DFT results

When a neutral missing Si atom (Va_Si) (next to 4 Si, 6 Ti and 2 V) in orthorhombic Ti5V3Si8 (space group Cmmm, orthorhombic) (cell size N_atoms = 32) is calculated with DFT (LDA), the density of states within about 0.4 eV of the Fermi level is 0.771 states/eV per atom.
We ran DFT (PBE) on Fe replacing Sn (Fe_Sn) in tetragonal ordered Sn0.5Ge0.5Se2 (space group I-4, tetragonal) (on 1 of 5 sublattice sites) and found that its net spin moment of the cell is 3.999 μB and its largest spin moment on one atom is 2.851 μB.
When a neutral missing In atom (v_In) (site 2 of 2) in triclinic In2Ga5As7 (space group P1, triclinic) (cell size N_atoms = 28) is calculated with hybrid DFT (HSE06) (remark: doubtful), the net spin moment of the cell is 0.000 μB and the largest spin moment on one atom is 0.000 μB.
When the (11-20) surface of PbCdSSe (space group R3m) (8.5 Å film) is calculated with BLYP, the electron affinity is 3.25 eV.
We ran DFT (PBEsol) on the (11-20) face of trigonal magnesium germanium nitride (MgGeN2) (space group P3m1, trigonal) (4.8 Å thick layer) and found that its electron affinity is 4.41 eV.
We ran PBE0 on a neutral O vacancy in TiSiO4 (space group F-43m) (24-atom cell) and found that its calculated widest gap near the Fermi level is 4.670 eV and its calculated gap between filled and empty levels is 4.670 eV.
We ran DFT (LDA) on cubic Ge7C (space group P-43m, cubic) and found that its Vickers hardness (empirical estimate) is 9.175 GPa, its longitudinal speed of sound in a polycrystal is 5.445 km/s, its transverse speed of sound in a polycrystal is 3.257 km/s and its elastic Debye temperature is 403.1 K.
When a free-standing 2D crystal of trigonal nickel thiogallate (NiGa2S4) (space group P-3m1, trigonal) (1 layer thick) is calculated with PBE+D3(BJ) (remark: not the ground state), the magnetic moment is 0.29 μB/atom.